When Bi dissolved in NbN (niobium mononitride) [P-6m2, hexagonal] (Δμi ≤ 0 and vacancy E_f ≥ 0 as the only bounds on the rich limits, no limits from other compounds) is calculated with optB86b-vdW on r2SCAN geometries (remark: the same calculation in r2SCAN missed its lab check; this route is in doubt), the equilibrium activation energy of diffusion by N vacancies, from its most stable site (Nb-rich) is 8.48 eV and the equilibrium activation energy of diffusion by N vacancies, from its most stable site (N-rich) is 16.50 eV.
We ran RPBE on r2SCAN geometries on Au dissolved in TaN (tantalum mononitride) [P-6m2, hexagonal] (Δμi ≤ 0 and vacancy E_f ≥ 0 as the only bounds on the rich limits, no limits from other compounds) (remark: the same calculation in r2SCAN missed its lab check; may not be converged with the cell's size; this route is in doubt) and found that its equilibrium activation energy of diffusion by N vacancies, from its most stable site (Ta-rich) is 8.77 eV and its equilibrium activation energy of diffusion by N vacancies, from its most stable site (N-rich) is 14.44 eV.